First-principles data

quaternary Heusler CoFeMnSi, on the lattice of RuFeCoSi by DFT-LDA => mean distance to the nearest neighbour 2.453 Å, mean distance from the Mn site to its 8 nearest neighbours 2.453 Å